Calculated properties

formula; system; method; remark; result
HNEtMe adsorbed on Si(100)-(2×1), with one OH and one H on each dimer, and every OH on the same side of the row; molecular adsorption, coverage 0.85 nm⁻²; r²SCAN+rVV10; -; "deformation energy of the substrate 0.25 eV; adsorbate deformation energy 0.01 eV; E_int between the deformed adsorbate and surface -1.16 eV; nonlocal vdW term of the adsorption energy -0.23 eV"
GeH4 adsorbed on amorphous SiO2 with 4.1 OH per nm²; coverage 0.69 per nm², intact; r²SCAN+rVV10; "one small patch, and a learned potential made the glass; the surface is metastable, as it has a lower form"; "deformation energy of the substrate 0.00 eV; adsorbate deformation energy 0.00 eV; E_int between the deformed adsorbate and surface -0.33 eV; nonlocal vdW term of the adsorption energy -0.19 eV; change in zero-point energy upon adsorption 0.04 eV; largest harmonic wavenumber of the adsorbed species 2180 1/cm"
acetylacetone (enol) adsorbed on bare α-Al2O3(0001); molecular adsorption, coverage 0.73 nm⁻²; r²SCAN+rVV10; at best metastable, as a reacted form is lower in r2SCAN+rVV10; "deformation energy of the substrate 0.73 eV; adsorbate deformation energy 0.31 eV; E_int between the deformed adsorbate and surface -3.15 eV; nonlocal vdW term of the adsorption energy -0.47 eV"
W(CO)6 adsorbed on chlorinated monoclinic HfO2(-111), with 2.3 terminal Cl and 6.9 bridging Cl per nm²; coverage 0.76 per nm², intact; r²SCAN+rVV10; -; "deformation energy of the substrate 0.00 eV; adsorbate deformation energy 0.01 eV; E_int between the deformed adsorbate and surface -0.50 eV; nonlocal vdW term of the adsorption energy -0.37 eV"